Computed values

[r2SCAN+rVV10] KAg2Te2 [I4/mmm]: modulus of rigidity (G) = 11 GPa, Young modulus = 29 GPa